| Crystal | Space group | System | Theory | Remark | Result |
|---|---|---|---|---|---|
| PbCd₅Se₆ | C2/m, monoclinic | lattice fixed to that of PbSn₅Se₆ | r²SCAN | doubtful: a control may not isolate what it is meant to, or may not be quite as described | calculated energy gap 0.96 eV |
| ordered Hg₀.₅Zn₀.₅Te | I4̄2d, tetragonal | - | GGA-PBEsol | - | formation energy -0.27 eV/atom |
| NaAg₂InCl₆ | R3, rhombohedral | -1.5% (0001) biaxial strain | GGA-PBEsol | - | min. optical phonon freq. at Γ (imag. as negative) 40.64 1/cm; average high-frequency dielectric constant 3.856; orientationally averaged refractive index in the long-wavelength limit 1.964 |
| ordered Ga₀.₇₅Al₀.₂₅N | P3m1, trigonal | +2.4% (0001) biaxial strain, out-of-plane dimension fixed | vdW-DF3-opt2 | - | strain energy 17.60 meV atom⁻¹; ⟨σ∥⟩ (tension positive) 10.01 GPa |
| ordered TiGe₀.₅Si₁.₅ | Pmm2, orthorhombic | - | GGA-PBEsol | - | formation energy -0.46 eV/atom |
| ordered PbSnSe₀.₅S₀.₅Te | P2/m, monoclinic | - | r²SCAN | - | mean atomic volume 30.2 Å3/atom |
| NaAgPbCdCl₆ | R3, rhombohedral | - | SOGGA | doubtful: it includes the strain energy of another functional's geometry | formation energy -1.08 eV/atom |
| ordered Sc₀.₅Ga₀.₂₅Al₀.₂₅N | I4̄, tetragonal | - | M11 | - | calculated lowest direct band-gap energy E_dir 9.209 eV |
| LiSnBr3 | P21/m | +1.12% shear strain between [100] and [010] | GGA-PBEsol | - | total (electronic + ionic) dielectric constant 14.7 |
| WMoIrPt | Pmmm, orthorhombic | - | GGA-PBEsol | - | polycrystalline Poisson's ratio ν (Hill average) 0.258; isotropic aggregate VP 5.630 km s⁻¹; vt (polycrystal) 3.215 km s⁻¹; elastic Debye temperature θD 433.5 K |
| Co₃Al₂Ge₂ | Immm, orthorhombic | -0.5% (100) biaxial strain | r²SCAN | - | d_max from Al to its first coordination shell 2.975 Å; strain along the (100) plane normal 0.360 % |
| Ga₂AlAs₃ | I4̄m2, tetragonal | at 1.5 GPa | r²SCAN | without LO-TO splitting | maximum zone-center phonon frequency (no LO-TO splitting) 389 1/cm |
| ordered MgS₀.₂₅Se₀.₅Te₀.₂₅ | R3m, rhombohedral | - | HSE | - | calculated energy gap 2.33 eV |
| In4NPSbAs | I-4 | - | r2SCAN+D4 | - | mean atomic volume 25.0 Å3/atom |
| CsLu₂F₇ | Cmmm, orthorhombic | - | GGA-PBEsol | - | formation energy -3.84 eV/atom |
| Hg₂Tl₄ClF₃ | C222, orthorhombic | - | GGA-PBEsol | - | orientationally averaged effective hole mass (harmonic average) 1.856 m0; highest Γ-point phonon frequency of the simulation cell 235.2 1/cm |
| Cs₂TlVSe₄ | I4̄2m, tetragonal | uniaxial [110] strain of -2.25%, laterally clamped | GGA-PBEsol | - | calculated energy gap 1.48 eV |
| CaAgRhH₆ | F4̄3m, cubic | - | r²SCAN | - | total (electronic + ionic) dielectric constant 10.7 |
| ordered Ga₀.₅Al₀.₅As₀.₅Sb₀.₅ | Pmc2₁, orthorhombic | +1% (100) biaxial strain | GGA-PBEsol | without LO-TO splitting | maximum zone-center phonon frequency (no LO-TO splitting) 339 1/cm |
| AgAuZnSiSe₄ | I4̄, tetragonal | - | r²SCAN | - | electron effective mass 0.08 m0 |
| ordered FrCs₃Te₁.₅Se₀.₅ | Fmm2, orthorhombic | - | GGA-PBEsol | - | formation energy -1.02 eV/atom |
| YScN₂ | P3m1, trigonal | - | GGA-PBEsol | - | modulus of rigidity (Hill average) 138.8 GPa; isotropic Young's modulus in the Voigt–Reuss–Hill (VRH) scheme 334.1 GPa; c11 367.4 GPa; c12 98.24 GPa; c13 94.17 GPa; c33 382.4 GPa |
| antifluorite dipotassium sulfide | - | - | mBEEF | - | calculated lowest direct band-gap energy E_dir 3.226 eV |
| WGe | P2₁3, cubic | -1.5% uniaxial deformation along [111] | GGA-PBEsol | - | min. optical phonon freq. at Γ (imag. as negative) 90.34 1/cm |